Calculated properties

Formula & Space group & Method & High-frequency dielectric constant ε_∞ (r2SCAN) & experiment \\
\hline
CuIn3P2S2 & P-4m2, tetragonal & DFT-r2SCAN & 9.91 & - \\
ordered CuGa0.5Al0.5Se2 & I-4, tetragonal & DFT-r2SCAN & 8.09 & CuGa0.5Al0.5Se2 (alloy, I-42d): electronic permittivity 5.44 (single crystal, along c, from reflectivity at 3000-4000 cm-1, infrared reflectivity) \\